Simulation summary

| crystal | symmetry | system | functional | remark | result |
|---|---|---|---|---|---|
| tetragonal As4BeSn2Zn | I-4, No. 82 | - | r2SCAN+rVV10 | - | net spin moment 0.00 μB/atom |
| chalcopyrite BeP2Sn | - | - | a fit to the RPA's screening (on r2SCAN's bands) | - | range-separation parameter of the model dielectric function 1.24 Å⁻¹ |
| cubic Al2CNb3 (210) | P4132, No. 213 | - | r2SCAN | - | surface energy γ 2.58 J m-2 |
| monoclinic La5Pt4 | C2/m, No. 12 | - | r2SCAN | - | modulus of rigidity (G) 22 GPa; Young's modulus E 56 GPa |
| Ni3Sn-type Al3Gd (10-11) | - | - | r2SCAN | - | surface energy γ 1.38 J m-2 |
| rhombohedral molybdenum diboride (10-11) | - | - | r2SCAN+rVV10 | - | surface energy γ 3.20 J m-2 |
| tetragonal Ge2Rh2Th | I4/mmm, No. 139 | - | r2SCAN | - | bulk modulus B 160 GPa |
| tetragonal HgMg2Se4Zn | I-42m, No. 121 | neutral Se vacancy (V_Se), Se-rich conditions | r2SCAN+rVV10 | - | formation energy E_f 2.62 eV |
| CaSn(BO3)2 | R-3 | (01-12) surface | r2SCAN | about 0.9 eV less on a face of like energy | semilocal EA 3.26 eV; semilocal ionization energy 8.01 eV |
| rhombohedral Fe3Ga3Rh2 | R3m, No. 160 | - | r2SCAN | the magnetic order is undecided | net spin moment 0.00 μB/atom |
| cubic HfOs2Zr (211) | Fm-3m, No. 225 | - | r2SCAN+rVV10 | - | surface energy γ 3.25 J m-2 |
| orthorhombic AlGa3Zr3 (131) | Cmcm, No. 63 | - | r2SCAN | - | work function φ 4.31 eV |
| tetragonal Pd4Se | P-421c, No. 114 | - | r2SCAN+rVV10 | - | atomic volume 15.6 Å^3/atom |
| ScNi5 | F-43m | - | r2SCAN, with the LDA for the positron | - | perfect-crystal positron annihilation lifetime 109 ps |
| orthorhombic AlMgSi (013) | Pnma, No. 62 | - | PBEsol | - | surface energy γ 0.85 J m-2 |
| Ta2Cu | I4/mcm | (112) surface | r2SCAN | - | work function φ 4.27 eV |
| monoclinic Ag2In2S3Te | C2, No. 5 | - | r2SCAN | - | bulk modulus B 52 GPa |
| cubic AgPt7 | Fm-3m, No. 225 | - | r2SCAN | - | bulk modulus B 249 GPa |
| monoclinic Ga15OsSi8Te8 | C2, No. 5 | - | r2SCAN+rVV10 | - | volumetric mass density 5.10 g/cm³; energy above the convex hull of competing phases 153 meV atom⁻¹; cohesive energy 3.62 eV per atom; electronic DOS g(EF) 0.07 per eV per atom |
| cubic BMn2Pt6 (111) | Fm-3m, No. 225 | - | r2SCAN | - | work function φ 5.45 eV |
| cubic NTi3Zn3 (311) | Fd-3m, No. 227 | - | r2SCAN+rVV10 | - | surface energy γ 2.35 J m-2 |
| cubic Al24O48SbSe3Sr16 | F-43m, No. 216 | - | r2SCAN | - | calculated bandgap 0.00 eV |
| YSc7Al24N32 | Cmm2 | - | r2SCANh | - | calculated energy gap including spin-orbit interaction 3.94 eV; volumetric mass density 3.40 g/cm³; energy above the convex hull of competing phases 224 meV atom⁻¹ |
| monoclinic Mg15O48RuSi16 (11-1) | Cm, No. 8 | - | r2SCAN | - | surface energy γ 1.09 J m-2 |
| rhombohedral PdPt2Sb2 | R-3m, No. 166 | - | r2SCAN+rVV10 | - | atomic volume 19.7 Å^3/atom |
| Zr2MoPd | P4/mmm | - | r2SCAN+rVV10 | - | weighted surface energy of the Wulff shape 2.29 J m-2; surface area fraction of the dominant form on the equilibrium crystal shape 28 %; particle flatness (Wulff model) 1.17; elongation of the Wulff polyhedron 1; particle sphericity from the Wulff construction 0.96; E_f of a 5 nm nanoparticle -0.078 eV per atom |
| tetragonal Ga4HgRh5 | P4/mmm, No. 123 | - | r2SCAN | - | formation enthalpy -0.61 eV per atom |
| Zr2Be2In | P4/mbm | - | r2SCAN | - | bulk modulus B 115 GPa |
| triclinic Ac5Br9C2 | P-1, No. 2 | - | r2SCAN | with most of the surface rearranged | elongation of the Wulff polyhedron 1.15; particle flatness (Wulff model) 1.17; surface area fraction of the dominant form on the equilibrium crystal shape 25 %; weighted surface energy of the Wulff shape 0.297 J m-2; E_f of a 5 nm nanoparticle -1.842 eV per atom |
| monoclinic Ag3Pd6Sb | C2/m, No. 12 | - | r2SCAN | - | net spin moment 0.00 μB/atom |
| monoclinic C6Hf5Ta | C2/m, No. 12 | - | r2SCAN | - | γ (most stable face and termination) 1.79 J m-2; WF of the most easily formed facet in its most stable termination 3.71 eV |
| Zr4PdGa | I422 | - | r2SCAN | - | volumetric mass density 7.41 g/cm³; energy above the convex hull of competing phases 23 meV atom⁻¹; cohesive energy 5.44 eV per atom; electronic DOS g(EF) 1.01 per eV per atom |